Computed values

When SiH2(NHtBu)2 adsorbed on Ge(100)-(2×1), with one OH and one H on each dimer, and every OH on the same side of the row (intact molecule, surface coverage 0.39 nm^-2) is calculated with rev-vdW-DF2//r2SCAN+rVV10 (remark: not checked against measurements; at best metastable, as a reacted form is lower in r2SCAN+rVV10), the adsorption energy (negative if bound) is -0.93 eV.
When O₂ adsorbed on (112)-oriented, Si-terminated tetragonal WSi₂ after prior adsorption of 12.9 O atoms/nm² (surface cell area 1.24 nm²) is calculated with r2SCAN+rVV10//rev-vdW-DF2 (remark: the same calculation in rev-vdW-DF2 missed its lab check on clean surfaces; the surface itself rearranges; the layer rearranges into a higher form than its reference, and a lower one may exist; it may split as it lands; may include a further rebuilding of the surface), the adsorption energy E_ads (negative = bound) is -2.90 eV.
When SiH₃N(CH₃)₂ on Cl-precovered (5.7 nm⁻²) Ni-terminated δ-Ni₂Si(100), b<a<c (surface cell area 1.05 nm²) is calculated with RPBE//rev-vdW-DF2 (remark: the same calculation in rev-vdW-DF2 missed its lab check on clean surfaces; the layer rearranges into a higher form than its reference, and a lower one may exist; it may split as it lands), the adsorption energy E_ads (negative = bound) is -0.55 eV.
When MoO2Cl2 adsorbed on Mo(321) precovered with 5.4 Si per nm² (1.11 nm² cell) is calculated with RPBE//rev-vdW-DF2 (remark: the same calculation in rev-vdW-DF2 missed its lab check on clean surfaces; it may split as it lands), the adsorption energy E_ads (negative = bound) is -2.02 eV.
When Rh(acac)(CO)2 adsorbed on Rh(111) precovered with 7.6 CO per nm² (1.57 nm² cell, acac: acetylacetonate) is calculated with rev-vdW-DF2 (remark: this method missed its lab check on clean surfaces), the adsorption energy E_ads (negative = bound) is -2.38 eV and the shift in adsorption energy vs. the clean surface (positive if weaker) is 0.89 eV.
We ran optB88-vdW//rev-vdW-DF2 on CO₂ adsorbed on Ir(111) already carrying 7.8 CO adsorbates per square nanometre (surface cell area 1.03 nm²) (remark: the same calculation in rev-vdW-DF2 missed its lab check on clean surfaces) and found that its adsorption energy E_ads (negative = bound) is -0.25 eV and its shift in adsorption energy vs. the clean surface (positive if weaker) is -0.02 eV.
When MoH2Cp2 adsorbed on Si-terminated tetragonal MoSi2(112) precovered with 3.6 N(CH3)2 per nm² (1.65 nm² cell) is calculated with rev-vdW-DF2 (remark: this method missed its lab check on clean surfaces), the adsorption energy E_ads (negative = bound) is -0.48 eV.
When Si2Cl6 adsorbed on GaN(0001), with OH on three in four of the top Ga atoms and H2O on the rest (coverage 0.95 per nm², intact) is calculated with rev-vdW-DF2//r2SCAN+rVV10 (remark: not checked against measurements; partly dissociated, with a bond stretched by over 18%; the slab has an unscreened polarization field; the surface is metastable, as it has a lower form; at best metastable, as a reacted form is lower in r2SCAN+rVV10; a bond of the surface opens), the adsorption energy (negative if bound) is -0.73 eV.